crystal; theory; remark; result
Ni substituting for S in free-standing monolayer 1T-SnS2; HSE06; "the same atoms are lower as another defect; a hybrid suits the metal reservoir poorly; not checked against measurements"; neutral-state defect formation energy relative to fcc Ni and α-S 2.51 eV
Ca_W in free-standing monolayer 2H-WS2; rev-vdW-DF2; not checked against measurements; ΔE_f(q = 0) with μ_Ca from fcc Ca and μ_W from bcc W 2.62 eV
OH on Se's site in free-standing monolayer GeSe (puckered); rev-vdW-DF2; not checked against measurements; formation energy when neutral (from O2 gas, H2 gas and solid Se) -0.76 eV
Zr_Se in free-standing monolayer 2H-WSe2; rev-vdW-DF2; "a lower bound, as the guest's own compounds aren't counted; not checked against measurements"; "zero-charge defect formation energy, tungsten-rich growth conditions, bulk hcp Zr as reference phase 1.74 eV; zero-charge defect formation energy, selenium-rich growth conditions, bulk hcp Zr as reference phase 2.48 eV"
NH2 substituting for Te in freestanding monolayer 2H-MoTe2; r2SCAN+rVV10; "a lower bound, as the guest's own compounds aren't counted; not checked against measurements"; "E_f (q = 0), Mo-rich, μ_N from N2 gas and μ_H from H2 gas 0.07 eV; E_f (q = 0), Te-rich, μ_N from N2 gas and μ_H from H2 gas 0.41 eV"
single In adatom on a freestanding 1T-HfSe2 monolayer; r2SCAN+rVV10; "depends on the cell's size; not checked against measurements"; energy of formation when neutral, from solid indium 0.43 eV
free-standing 2H-MoSe2 monolayer with an adsorbed B atom; r2SCAN+rVV10; "the same atoms are lower as another defect; not checked against measurements"; neutral-defect formation energy with μ_B from α-B 3.63 eV
Os on Pd's site in free-standing monolayer PdSe2 (pentagonal); rev-vdW-DF2; not checked against measurements; formation energy when neutral (from hcp Os and fcc Pd) 2.99 eV
Sb on S's site in free-standing monolayer GaS; r2SCAN+rVV10; not checked against measurements; E_f (q = 0) vs. solid Sb and α-S 2.89 eV